Simulation summary

compound, space group, system, theory, ionization energy [eV]
(1 1 0)-oriented AgBS₂ surface, I-42d, "S termination above AgB, from the bulk band edges", r²SCAN, 5.69
(0 1 0)-oriented Cd₃S₂Se surface, Fdd2, "Cd₂SeS termination above Cd, from the bulk band edges", HSE, 6.54
Sr2CdWO6, P21/c, "(001) surface, ending in 2 O over CdW, from the bulk band edges", r²SCAN, 6.55
Sr2InIrO6, P21/c, "(001) surface, ending in Sr2O2 over 2 O, from the bulk band edges", HSE, 3.81
(1 0 0)-oriented cobalt diarsenide surface, P2₁/c, "As termination above Co, from the bulk band edges", HSE, 5.36
(0 0 1)-oriented La₂O₂Pt surface, I4/mmm, "half a plane of Pt termination above La, from the bulk band edges", r²SCAN, 4.91
Ba7Sn(BO3)6, R-3, "(10-11) surface, ending in BO over BaO2, from the bulk band edges", r²SCAN, 5.78
(1 1 0)-oriented Ca₂Fe₇O₁₁ surface, C2/m, "O termination above Ca, from the bulk band edges", HSE, 3.51
(1 1 -1)-oriented AgAlSSe surface, Cc, "Ag termination above S, from the bulk band edges", HSE, 6.28
(1 0 0)-oriented Au₃F₈ surface, P2₁/c, "F termination above F, F and Au, from the bulk band edges", r2SCAN+rVV10, 8.26
(0 1 1)-oriented C₉H₉ClCuN₅ surface, P-1, "H termination above H and CH, from the bulk band edges", HSE, 6.50
(1 0 0)-oriented Bi₄O₇ surface, P-1, "half a plane of Bi₂O₂ termination above 3 O, from the bulk band edges", HSE, 6.68
(1 0 2)-oriented Cd₂MgSe₄Zn surface, I-4, "MgCd₂ZnSe₃ termination above Se, from the bulk band edges", r2SCAN+rVV10, 6.16
(1 1 1)-oriented CaCu₂O₄ surface, Pmna, "O termination above Cu, from the bulk band edges", r²SCAN, 6.43
(10-11)-oriented B₆Ba₂CdO₁₂ surface, R-3, "O termination above O, from the bulk band edges", r²SCAN, 7.04
ZnSiAsP, Cc, "(010) surface, ending in SiP over ZnAs, from the bulk band edges", HSE, 5.61
(0 0 1)-oriented AlPSSe₃ surface, P1, "half a plane of P termination above 2 Se, from the bulk band edges", HSE, 6.54
(10-14)-oriented As₂CaIn₂ surface, R-3m, "In termination above As, from the bulk band edges", HSE, 3.52
(2 2 -1)-oriented LiO₈Ta₃ surface, C2/c, "O termination above O, 2 O, O, O and LiTa₃, from the bulk band edges", r²SCAN, 8.03
(1 1 -1)-oriented Ag₂Al₂STe₃ surface, C2, "S termination above AgAlTe, from the bulk band edges", HSE, 5.98
BiGaTeO6, P312, "(10-10) surface, ending in Ga over 2 O, from the bulk band edges", r²SCAN, 6.69
(0 2 1)-oriented CuMg₅O₆ surface, C2/m, "half a plane of O termination above half a plane of Cu, half a plane of O and Mg, from the bulk band edges", r²SCAN, 4.95
(0 0 1)-oriented AgCdCuSe₄Si surface, I-4, "Cu (out of AgCu) termination above 2 Se, from the bulk band edges", r²SCAN, 5.04
(0 0 1)-oriented t-zirconium dioxide surface, -, "O termination above Zr, from the bulk band edges", r²SCAN, 8.15
(1 1 0)-oriented CoCuF₄ surface, Cmmm, "F termination above Cu, from the bulk band edges", HSE, 8.06
(0 2 1)-oriented Fe₄Mg₃O₂₄V₆ surface, P-1, "half a plane of O termination above O, O, O, O, half a plane of O and O, from the bulk band edges", r2SCAN+U, 8.20
(1 2 0)-oriented beryllium bromide surface, Ibam, "Br termination above Be₂Br₂, from the bulk band edges", HSE, 7.81
(10-11)-oriented La₃O₆Rh surface, R-3, "half a plane of Rh termination above 2 O, from the bulk band edges", r²SCAN, 4.48
(1 0 -1)-oriented BMn₂O₄ surface, P2₁/c, "O (out of Mn₂O₃B) termination above Mn₂O₂B (out of Mn₂O₃B) and O, from the bulk band edges", r2SCAN+U, 5.13
(01-12)-oriented Fe₃O₈RhZn₂ surface, R-3m, "half a plane of Zn termination above 2 O, from the bulk band edges", HSE, 6.13
(1 1 0)-oriented ordered Cd₀.₇₅Zn₀.₂₅Te surface, P-43m, "CdZnTe₂ termination above Te, from the bulk band edges", HSE, 5.76
(1 0 0)-oriented AgBaFSe surface, P4/nmm, "AgBaFSe termination above AgBaFSe, from the bulk band edges", r²SCAN, 4.16